Simulation summary

compound, space group, method, V/N [Å³/atom]
C2 La1 Zn3, P6/mmm, PET-OMat-S (machine-learned potential), 14.1